Simulation summary

According to HISS, the (110) surface of monoclinic indium tantalum oxide (InTaO₃) (space group C2/m) (12.5 Å thick) has an EA of 3.59 eV.

At the r2SCANh level, MgZnIn4O8 (space group R3m) shows a calculated widest band gap in the vicinity of the Fermi level of 2.692 eV and a calculated energy gap between occupied and unoccupied states of 2.692 eV.

At the r2SCAN meta-GGA level, HfZrPtAu (space group P4mm) shows a bulk modulus B_0 of 151 GPa.

At the HSE06 hybrid DFT level, the (112̄0) surface of trigonal calcium magnesium oxide (Ca₂MgO₃) (space group P3̄m1) (9.7 Å thick) shows an average nearest-neighbour interatomic distance of 2.151 angstrom, a height difference between the highest and lowest nuclei in the film of 8.291 angstrom and a minimum nearest-neighbour distance of 1.978 angstrom.

At the HSE06 hybrid DFT level, zirconium at the titanium position in tetragonal ordered Hf₀.₅Ti₀.₅CuGe₂ (space group P4mm) (site fraction 1/4) shows a substitution energy E_sub of -0.65 eV.

According to HSE06 hybrid DFT, lead at the germanium position in orthorhombic germanium difluoride (space group P2₁2₁2₁) (site fraction 1/8) has a calculated widest band gap in the vicinity of the Fermi level of 5.144 eV and a calculated energy gap between occupied and unoccupied states of 5.144 eV.

At the MS-PBEl level, tungsten at the niobium position in A15 Nb₃Pt (space group Pm3̄n) (site fraction 1/24) (remark: doubtful: it includes the strain energy of another functional's geometry) shows a substitution energy E_sub of 0.64 eV.

According to DFT-LDA, RhIn4 (space group P4/mmm) has a bulk modulus B_0 of 77 GPa.

According to LAK, Al substituting for Ti in TiSiO4 (space group F-43m) (1 in 4) has a calculated widest band gap in the vicinity of the Fermi level of 4.428 eV and a calculated energy gap between occupied and unoccupied states of 0.000 eV.

At the r2SCAN+rVV10 level, lead at the silver position in tetragonal silver aluminum telluride (space group I4̄2d) (site fraction 1/8) (remark: doubtful: it includes the strain energy of another functional's geometry) shows a substitution energy E_sub of 1.85 eV.

At the PET-OMAD-S (machine-learned potential) level, neutral antisite indium on the aluminum sublattice (site 1 of 2) in orthorhombic ordered In₀.₅Ga₀.₁₂₅Al₀.₃₇₅Sb (space group Fmm2) (32-atom supercell, referenced to the pure elements) shows a formation enthalpy of 0.08 eV.

At the r2SCAN+SOC level, calcium at the lanthanum position (site 2 of 2) in monoclinic La₆PSb₅ (space group C2/m) (site fraction 1/18) (remark: doubtful) shows a density of electronic states g(E) within roughly 0.4 eV on either side of the Fermi level of 0.261 states/eV per atom.

At the r2SCAN meta-GGA level, sulfur at the oxygen position (6-fold site) in trigonal actinium oxide (space group P3̄m1) (site fraction 1/27) shows a substitution energy E_sub of 2.05 eV.

According to r2SCAN+SOC, a neutral P vacancy in CaPt7Bi2P2 (space group I4/mmm) (24-atom cell, from the pure elements) (remark: doubtful: it includes the strain energy of another functional's geometry) has a formation enthalpy of 3.30 eV.

According to HSE06 hybrid DFT, IrN2 (space group P21/c) has an atomic volume of 9.1 Å³ per atom.

At the DFT-LDA level, CdPtSi (space group Pnma) (remark: doubtful: it includes the strain energy of another functional's geometry) shows a heat of formation of -0.41 eV atom⁻¹.

At the BEEF-vdW level, a neutral niobium vacancy defect in tetragonal potassium hexachloroniobate(IV) (space group P4/mnc) (36-atom supercell) shows a density of electronic states g(E) within roughly 0.4 eV on either side of the Fermi level of 0.515 states/eV per atom.

According to r2SCAN+D3(BJ)+SOC, orthorhombic NaSr₃Sb₂H (space group Immm) has a calculated lowest direct band-gap energy E_dir of 1.279 eV.

According to r2SCAN+D3(BJ), a free-standing 2D crystal of monoclinic barium diselenite (space group C2/c) (layer count 2) has a calculated energy band gap of 3.64 eV.

According to r2SCAN meta-GGA, rhombohedral Al₇P₆Sb (space group R3) has a cell length a of 10.42 angstrom and a cell length c of 9.653 angstrom.

At the DFT (PBEsol) level, the (100) surface of orthorhombic copper indium sulfide (space group Pnma) (19.2 Å thick) shows a calculated lowest direct band-gap energy E_dir of 0.537 eV. Measurements on bulk CuInS2 (chalcopyrite, I-42d) find a band gap of 1.53 eV.

According to HSE06 hybrid DFT, the (101̄1) surface of rhombohedral Ir-Rh compound Ir₄Rh (space group R3̄m) (7.0 Å thick) has a calculated energy band gap of 0.00 eV.

At the r2SCAN meta-GGA level, the (101̄0) surface of trigonal Mg-Pt-Ag compound Mg₆Pt₂Ag (space group P3̄m1) (8.0 Å thick) shows a workfunction of 3.84 eV.

According to mBEEF, a neutral P vacancy (site 1 of 5) in B6P5As (space group Cm) (24-atom cell, from the pure elements) (remark: doubtful: it includes the strain energy of another functional's geometry) has a formation enthalpy of 4.68 eV.